rev-vdW-DF2 run on Ti(HBr)(NH2) adsorbate on the N/Ti-terminated TiN(100) facet (remark: some starts fell apart, so it may be short-lived) finished: longest N-H bond length in the adsorbate = 1.03 Å